## HNMe2 adsorbed on hydroxylated α-Al2O3(0001), with 5.1 terminal OH and 5.1 bridging OH per nm², molecular adsorption, coverage 0.73 nm⁻²
r2SCAN+rVV10 results
remark: at best metastable, as a reacted form is lower in r2SCAN+rVV10; a bond of the surface opens
shortest bond from adsorbate N to surface Al: 2.04 Å
largest change in C-N bond length on adsorption: 0.034 Å
largest change in C-H bond length on adsorption: -0.013 Å
largest change in N-H bond length on adsorption: 0.010 Å

## amorphous In-Zn oxide (In:Zn = 1:3), O atom (bonded to 1 In and 2 Zn; 2.76 Å from the defect) at interstitial H (charge +1; as a hydroxyl; nearest metals Zn at 2.3 Å, Zn at 2.5 Å, In at 2.8 Å, In at 2.8 Å and In at 3.0 Å)
r2SCAN results
remark: not checked against measurements; a learned potential made the glass; includes a lasting rearrangement of the glass; without the cell's charged background, about 0.2 eV higher per unit of positive charge; with the core hole its sign may differ
initial-state O 1s binding-energy shift (relative to its element's mean in the defect-free film): -0.20 eV
initial-state O 1s binding-energy shift (relative to the same atom without the defect): -0.03 eV